Ba₂InAlSe₅ (space group Cmc2₁), temperature: 300 K; r2SCAN+rVV10; lattice thermal conductivity: 0.95 W/m·K; monoisotopic lattice thermal conductivity: 0.95 W/m·K; κph with boundary scattering for 100 nm grains: 0.79 W/m·K; lattice heat diffusivity: 0.68 mm²/s; volumetric heat capacity at constant volume: 1.39 MJ/(m³ K); heat-capacity-weighted anharmonic phonon linewidth as a percentage of frequency: 3.4
Rb₃Mo₂Cl₉ (space group P6₃/mmc); r2SCAN+U+rVV10; u_rms,∥c(Rb, 298 K): 0.191 angstrom; root-mean-square displacement of rubidium perpendicular to the c axis at 298 K: 0.177 angstrom; u_rms,∥c(Mo, 298 K): 0.142 angstrom; root-mean-square displacement of molybdenum perpendicular to the c axis at 298 K: 0.122 angstrom; u_rms,∥c(Cl, 298 K): 0.171 angstrom; root-mean-square displacement of chlorine perpendicular to the c axis at 298 K: 0.160 angstrom